crystal  space group  method  bulk modulus [GPa]
LiAuC2  P-6m2  DFT (r2SCAN)  56